Simulation summary

According to r²SCAN with HSE06 band edges, the point defect Mo_{i} in Al8As7Sb (F-43m) (an ordered alloy) (remark: a lower state may be missing; a further charge may be stable; a charge may not be stable) has a highest stable charge state of 2 e. At the hybrid DFT (HSE06) level, the point defect Pt_{Si} in silicon carbodiimide nitride (Aea2) shows a highest stable charge state of 1 e. According to DD-RSH-CAM, the point defect Sn_{Sb} in Al4AsSb3 (P-43m) (an ordered alloy) (remark: a charge may not be stable; this method missed its lab check) has a highest stable charge state of 1 e. According to hybrid DFT (HSE06), the point defect Ru_{Ge} in Ge4SSe3 (P-1) (an ordered alloy, on the 2i site with 1 S + 2 Se neighbours at a mean 2.53 Å) has a highest stable charge state of 0.00 e. According to r²SCAN with HSE06 band edges, Nb on Al's site in InAl7N8 (Cm) (an ordered alloy, on the 4b site with 4 N neighbours at a mean 1.90 Å) has a highest stable charge state of 2 e and a lowest thermodynamically stable charge state of 0.00 e. According to DD-RSH-CAM, the point defect O_{i} in luzonite-type AlAs4Ga3 (an ordered alloy) (remark: a lower state may be missing; this method missed its lab check) has a highest stable charge state of 0.00 e and a lowest thermodynamically stable charge state of -2 e. According to hybrid DFT (HSE06), the point defect Ni_{In} in InAlP2 (indium aluminum phosphide) (P-4m2) (remark: this method missed its lab check) has a highest stable charge state of 0.00 e and a lowest thermodynamically stable charge state of -2 e. According to r²SCAN with HSE06 band edges, the point defect Ir_{Al} in ScAl7N8 (scandium aluminum nitride) (Cm) (an ordered alloy, on the 2a site with 4 N neighbours at a mean 1.91 Å) (remark: a charge may not be stable; the carriers may be the host's own) has a highest stable charge state of 3 e. At the hybrid DFT (HSE06) level, the point defect Sc_{As} in monoclinic arsenic(III) selenide (on the 4e site with 3 Se neighbours at a mean 2.42 Å) (remark: a charge may not be stable; a further charge may be stable) shows a highest stable charge state of 2 e and a lowest thermodynamically stable charge state of -1 e. At the r²SCAN+rVV10 with HSE06 band edges level, the point defect Li_{i} in 2H-molybdenum diselenide (remark: a lower state may be missing) shows a highest stable charge state of 1 e and a lowest thermodynamically stable charge state of 0.00 e. According to hybrid DFT (HSE06), the point defect Pb_{Al} in Al2AsSb (P-4m2) (an ordered alloy) (remark: this method missed its lab check) has a highest stable charge state of 1 e and a lowest thermodynamically stable charge state of 0.00 e. According to DD-RSH-CAM, the point defect Ba_{B} in zinc blende boron arsenide (remark: this method missed its lab check) has a highest stable charge state of 1 e and a lowest thermodynamically stable charge state of -1 e. At the DD-RSH-CAM level, the point defect Ru_{Al} in InAl3P4 (indium aluminum phosphide) (P-43m) (an ordered alloy) shows a highest stable charge state of 1 e. At the hybrid DFT (HSE06) level, the point defect Re_{In} in InAl3As4 (indium aluminum arsenide) (P-43m) (an ordered alloy) (remark: a charge may not be stable) shows a highest stable charge state of 2 e. At the DD-RSH-CAM level, interstitial F in Zn2SnO4 (P4122) (remark: a lower state may be missing; the carriers may be the host's own; a charge may not be stable; the guest may have taken a host atom's site; this method missed its lab check) shows a highest stable charge state of 3 e. At the r²SCAN with HSE06 band edges level, the point defect Ru_{i} in zinc blende ZnS (remark: a lower state may be missing) shows a highest stable charge state of 2 e.